According to transition-state theory on optB88-vdW//r²SCAN+rVV10, aniline adsorbed on amorphous Ta$_2$O$_5$ with 4.7 OH per 100 Å² of surface (lateral cell area: 1.27 nm²) (remark: not checked against measurements; one patch of a glass that a learned potential made; the slab has a lower form) has an Arrhenius E$_a$ for molecular desorption at 250 °C of 1.45 eV, a lg(k$_{des}$/s⁻¹), molecular desorption, T = 150 °C of 0.7, a lg(k$_{des}$/s⁻¹), molecular desorption, T = 250 °C of 4.0, a lg(k$_{des}$/s⁻¹), molecular desorption, T = 350 °C of 6.3 and a lg(k$_{des}$/s⁻¹), molecular desorption, T = 450 °C of 7.9. At the hybrid DFT (HSE06) level, a Si•(O₂Si) dangling bond near the Si(001)/SiO$_2$ boundary in interface model 2 (0.9 Å into the amorphous SiO2 from interface 1, total charge 0, reaction: Si-H + H2O → Si-OH + H2) (remark: one path at one site in one model; not checked against measurements) shows an initial state (IS) energy with the noninteracting neutral passivated defect and H$_2$O gas molecule as the reference of -0.11 eV and a transition-state energy relative to the isolated neutral passivated site and gas-phase H$_2$O of 1.46 eV. At the rev-vdW-DF2 level, HCHO/NiSi(111) with mixed Ni/Si termination shows a change in zero-point energy upon adsorption of 0.11 eV, a net adsorbate charge (Bader partitioning of the electron density) of -1.35 e, a ΔΦ$_{ads}$ at an area of 1.16 nm² per adsorbate of -0.12 eV and a highest harmonic vibrational frequency of the adsorbate of 2976 1/cm. According to DFT-PBEsol, the (103)[010] symmetric tilt GB of C11b WSi$_2$ with an interstitial B solute (1 solute atom per 1.00 nm²) (remark: not checked against measurements) has a minimum segregation energy over all sites, referenced to an interstitial site in bulk WSi$_2$ (negative = attractive) of -1.79 eV.